First-principles data

| Compound | Symmetry | Case | Functional | Remark | net magnetic moment of the simulation cell (spin only) [μ_B] | Largest local spin magnetic moment μ_spin [μ_B] |
|---|---|---|---|---|---|---|
| Zn5SSe2Te2 | Cm | neutral Zn vacancy (next to 4 Te), 30-atom cell | r2SCAN+D3(BJ)-ATM | doubtful | 0.222 | 0.036 |